At the rev-vdW-DF2 level, the band of the Si-O stretch of OH bonded to Si (mixed with the bend of OH bonded to Si; motion of the slab's own bonds; the lower in wavenumber of 2 such; one mode per cell) at the reacting site after the step O-SiMe3* + SiH2Cl2 → O-SiH2Cl* + SiMe3Cl (earlier: SiMe3(NMe2) binds at O-H and loses NMe2 as HNMe2) on low-cristobalite SiO2(101) (single-silanol coverage: 4.9 nm⁻²) (1.6 nm² cell) (remark: such values missed their lab check in r2SCAN+rVV10; the product may have lower forms) shows a harmonic frequency of 875 cm^-1.
According to PBEsol, the band of the C-C stretch of CH3 bonded to C (one mode per cell) at the reacting site after the step O-H* + ZnEt2 → O-ZnEt* + C2H6 on hydroxyl-terminated monoclinic HfO2(-111) with 2.3 terminal and 2.3 bridged OH per nm² (1.3 nm² cell) (remark: such values missed their lab check in r2SCAN+rVV10; the product may have lower forms) has a harmonic frequency of 1001 cm^-1.
At the r2SCAN+rVV10 level, the band of the Si-C stretch of CH3 bonded to Si (one mode per cell) at the reacting site after the step SiH3CH3(g) → SiH3* + CH3* (at the two atoms of one dimer (bare Si and bare Si)) on Si(001)-(2×1) slab with the remaining surface sites passivated by hydrogen (2.4 nm² cell) (remark: the product may have lower forms) shows a harmonic frequency of 679 cm^-1 and a vibrational wavenumber in the harmonic approximation with hydrogen exchanged for deuterium of 633 cm^-1.